Simulation summary

With r2SCAN shifted to the HSE06 gap, we obtain for CdMgS2 in P3m1, trigonal a refractive index at 589 nm (across c) of 2.38 and a refractive index at 589 nm (along c) of 2.53.
With DFT-r2SCAN, we obtain for Ru3Ba2O10 in C2/m, monoclinic a bulk modulus of 64 GPa.